{"formula": "Fe2Cr4TeS7", "sg": "R3m", "xc": "r²SCAN", "largest local moment [μB]": 3.29, "magnetisation μ_0M [T]": 0.18}
{"formula": "Rh5PtB2", "sg": "Pmn21", "xc": "r²SCAN", "largest local moment [μB]": 0.41, "magnetisation μ_0M [T]": 0.25, "magnitude of the spin polarization at the Fermi level [%]": 2, "energy of the lowest non-ferromagnetic order relative to the ferromagnetic state [meV per magnetic atom]": 3}
{"formula": "Cs4SbBr", "sg": "P4/mmm", "xc": "r²SCAN+rVV10", "formation energy per atom [eV atom⁻¹]": -1.00}
{"formula": "TaCsN2Br6", "sg": "I-4m2", "xc": "r²SCAN+rVV10", "total magnetic moment per atom [μB/atom]": 0.00}